hexagonal diamond elemental silicon in P63/mmc, temperature: 1200, phases: crystal; r2SCAN meta-GGA; AIMD crystal volume at 1200 K: 20.40 A^3/atom